DFT (r2SCAN) gives silver metavanadate in Fmmm a computed band gap of 1.29 eV.